Simulation summary

| Compound | Symmetry | Functional | Mass density [g/cc] | Signed distance to the hull of all other phases (positive above) [meV atom⁻¹] | DOS at the Fermi level [per eV per atom] |
|---|---|---|---|---|---|
| SmCd3 | P63/mmc | r2SCAN | 8.30 | 59 | 0.90 |